Calculated properties

According to DFT (r2SCAN), Dy2Pt7In16 in Cmmm has a Dy 5d PDOS at EF (states/eV/Dy atom) of 0.72, a Pt 5d PDOS at EF (states/eV/Pt atom) of 0.21, an In 5s PDOS at EF (states/eV/In atom) of 0.060 and an In 5p PDOS at EF (states/eV/In atom) of 0.34. At the DFT (r2SCAN) level, LaPd4Ge in Cmmm shows a La 5d PDOS at EF (states/eV/La atom) of 0.47, a La 4f PDOS at EF (states/eV/La atom) of 0.054, a Pd 4d PDOS at EF (states/eV/Pd atom) of 0.26, a Ge 4s PDOS at EF (states/eV/Ge atom) of 0.066 and a Ge 4p PDOS at EF (states/eV/Ge atom) of 0.61.